{"formula": "Sn3S2Se4", "sg": "C2/m, no. 12", "xc": "r2SCAN+D3(BJ)", "remark": "doubtful", "hole effective mass mh* harmonically averaged over directions [m0]": 0.475}
{"formula": "Sc6AlInN8", "sg": "Pmm2, no. 25", "xc": "DFT (PBEsol)", "hole effective mass mh* harmonically averaged over directions [m0]": 0.459, "alloy formation enthalpy from the Pmmm parent compounds Sc3InN4 and Sc3AlN4 [meV atom⁻¹]": -1.995}
{"formula": "GeSeS", "sg": "Ima2, no. 46", "xc": "PBE+D3(BJ)", "hole effective mass mh* harmonically averaged over directions [m0]": 1.782, "alloy formation enthalpy from the Ibam parent compounds GeSe2 and GeS2 [meV atom⁻¹]": 3.809}
{"formula": "BiSbSTe2", "sg": "R3m, no. 160", "xc": "MS2", "hole effective mass mh* harmonically averaged over directions [m0]": 0.125}
{"formula": "KLaZrSnO6", "sg": "I4/mmm", "xc": "r2SCAN+D3(BJ)-ATM", "remark": "doubtful", "hole effective mass mh* harmonically averaged over directions [m0]": 1.548}
{"formula": "Bi2Sb2Se3STe2", "sg": "Pm", "xc": "PBE+D3(BJ)", "remark": "doubtful", "hole effective mass mh* harmonically averaged over directions [m0]": 0.170}
{"formula": "W2SSe3", "sg": "C2/m", "case": "sheet, 1 layer", "xc": "r2SCAN+D3(BJ)", "hole effective mass mh* harmonically averaged over directions [m0]": 0.423}
{"formula": "CdHgZr2S6", "sg": "R32, no. 155", "xc": "DFT (PBE)", "hole effective mass mh* harmonically averaged over directions [m0]": 0.842}
{"formula": "YSc2InGa2N6", "sg": "Cm", "xc": "r2SCAN meta-GGA", "remark": "doubtful", "hole effective mass mh* harmonically averaged over directions [m0]": 0.647}
{"formula": "Sn2SiGeO8", "sg": "I-4, no. 82", "xc": "DFT (PBE)", "remark": "doubtful", "hole effective mass mh* harmonically averaged over directions [m0]": 0.850}
{"formula": "Y2Sc2InGaN6", "sg": "C2, no. 5", "xc": "DFT (PBEsol)", "hole effective mass mh* harmonically averaged over directions [m0]": 0.984, "alloy formation enthalpy from the Imm2 parent compounds YScInN3 and YScGaN3 [meV atom⁻¹]": 2.596}
{"formula": "Sc9AlIn2N12", "sg": "C2/m, no. 12", "xc": "DFT (PBEsol)", "hole effective mass mh* harmonically averaged over directions [m0]": 0.423, "alloy formation enthalpy from the R-3m parent compounds Sc3InN4 and Sc3AlN4 [meV atom⁻¹]": 11.14}
{"formula": "CaSnGeO5", "sg": "C2/c", "xc": "DFT (PBEsol)", "remark": "doubtful", "hole effective mass mh* harmonically averaged over directions [m0]": 2.475}
{"formula": "HfTiGe2Te8", "sg": "Cm, no. 8", "xc": "r2SCAN+rVV10", "remark": "doubtful: the gap is so narrow that the bands may be inverted", "hole effective mass mh* harmonically averaged over directions [m0]": 0.368}
{"formula": "MgP2SnS6", "sg": "C2", "case": "sheet, 1 layer", "xc": "r2SCAN+rVV10", "hole effective mass mh* harmonically averaged over directions [m0]": 0.829}
{"formula": "Zn4SnSiO8", "sg": "F-43m, no. 216", "xc": "PBEsol+D3(BJ)", "remark": "doubtful", "hole effective mass mh* harmonically averaged over directions [m0]": 2.337}